Crystal & Symmetry & Case & Theory & Remark & Result & observed \\
\hline
monoclinic TiSiN2O & Cc & +1% uniaxial deformation along [001], cell otherwise fixed & PBEsol & without LO-TO splitting & highest zone-center phonon frequency 942 cm⁻¹ & - \\
tetragonal Sn2PbCaO6 & P4/mmm & - & LDA & - & calculated band gap 1.47 eV & - \\
trigonal BeCl2 & P-3m1 & uniaxially strained by -0.8% along [1-100] & PBEsol+D3 & - & calculated band gap 5.64 eV & - \\
orthorhombic AuCsO & Cmcm & - & PBE0@PBE & - & calculated smallest direct gap 3.224 eV & - \\
In4Ga3AlN8 & Pm & +1.5% shear strain between [001] and [010] & PBE & - & hole mass (harmonic mean over directions) 0.200 m_e; energy relative to the unstrained cell 0.588 meV/atom; shear stress 0.922 GPa & - \\
trigonal In6As5N & P31m & +1.2% equibiaxial strain in (0001) & r2SCAN & - & strain normal to the (0001) plane -0.632 % & - \\
TiSiC2 & R3m & - & PBE & - & hole mass (harmonic mean over directions) 1.422 m_e & - \\
monoclinic ordered Al0.75Ga0.25P & Cm & uniaxially strained by +2.4% along [010] & GFN1-xTB (tight binding) & - & volume 21.9 Å³ per atom & - \\
Fe4Co3Pt & Cmmm & +2% uniaxial strain along [010] & LAK & - & net magnetic moment 2.31 μB per atom & - \\
tetragonal Zn2SrPAs & P4mm & - & PET-OMAD-S (machine-learned potential) & - & formation energy -0.56 eV per atom & - \\
orthorhombic Sn2Fe3Mo3 & Amm2 & uniaxially strained by +1.2% along [001] & PBEsol & - & longest distance from Sn to its first shell of neighbours 2.968 Å; mean transverse strain -0.373 % & - \\
3R-MoS2 & - & at 1 GPa & GFN1-xTB (tight binding) & doubtful: it relaxed to a cell whose proportions differ from the given one's by over 8% & calculated smallest direct gap 1.422 eV & - \\
monoclinic Al6Te2Se3S & Cm & - & r²SCAN+D3(BJ) & - & formation energy -0.70 eV per atom & - \\
trigonal BiCuAsCl & P3m1 & - & PBE+D3(BJ) & - & volume 26.7 Å³ per atom & - \\
AlInSb2 & P-4m2 & +1.5% uniaxial strain along [001] & LDA & - & lowest optical phonon at the zone centre (negative if imaginary) 48.18 cm⁻¹ & - \\
alpha-cristobalite SiO2 & P41212 & +2% uniaxial strain along [001], other dimensions held & PBEsol & - & calculated band gap 5.55 eV & unstrained SiO2 (phase not stated): band gap 9.0 eV (300 K) \\
Ge7Si5 & Cm & - & MACE-MPA-0 (machine-learned potential) & - & volume 22.1 Å³ per atom & - \\
orthorhombic perovskite RuSrO3 & - & uniaxially strained by -3% along [001] & PBEsol & - & longest distance from O to its first shell of neighbours 1.991 Å; mean transverse strain 1.184 % & - \\
hexagonal CuCsCl3 & P63/mmc & - & HSE06 & - & calculated band gap 0.00 eV & CuCsCl3 (hexagonal, P6122): optical gap 2.2 eV (film, 298 K, direct, UV-Vis Tauc plot) \\
rhombohedral CoMnS2 & R-3m & uniaxially strained by +1% along [0001] & PBEsol & - & mean transverse strain -0.306 % & - \\
GeS2 & - & sheet, +0.8% biaxial strain in its plane & PBE & - & lowest optical phonon at the zone centre (negative if imaginary) 123.8 cm⁻¹ & - \\
trigonal Al2InScO6 & P-3m1 & - & r2SCAN & - & calculated band gap 3.65 eV & - \\
orthorhombic Sn2Cu3Ni3 & Pmm2 & +3% equibiaxial strain in (100) & PBEsol & - & volume 13.5 Å³ per atom & - \\
trigonal Al5In2BN8 & P3m1 & - & HSE06@PBE & - & calculated smallest direct gap 2.063 eV & - \\
orthorhombic TaTiPb2O6 & Pmm2 & at 1.5 GPa & PBE & - & density of states within about 0.2 eV of the Fermi level 0.304 states/eV per atom; spin polarisation near the Fermi level 23.62 %; largest spin moment on one atom 0.399 μB & - \\
rhombohedral PdFe3Na3O8 & R-3m & - & PET-OMat-S (machine-learned potential) & not the ground state; without LO-TO splitting & highest zone-center phonon frequency 527 cm⁻¹ & - \\
rhombohedral ordered Mg0.5Cd0.5Sn0.5Ge0.5O3 & R3 & +1.5% equibiaxial strain in (0001) & GLLB-SC & - & mean electron effective mass 0.28 electron masses & - \\
cubic GeNiSi & F-43m & - & PBEsol & - & volume 14.2 Å³ per atom & - \\
orthorhombic ordered Sn0.5Ge0.5N & Ima2 & +1.5% equibiaxial strain in (001) & PW91 & - & volume 15.1 Å³ per atom & - \\
tetragonal Al4ZnPt & I422 & - & LDA & - & density of states within about 0.2 eV of the Fermi level 0.349 states/eV per atom & - \\
trigonal Cd2MgTe3 & P3m1 & +2% equibiaxial strain in (0001) & GW (G₀W₀@LDA) & - & calculated smallest direct gap 1.603 eV & - \\
HfZr2NbO8 & P-4m2 & +2% uniaxial strain along [100] & PBEsol & doubtful & density of states within about 0.4 eV of the Fermi level 0.252 states/eV per atom & - \\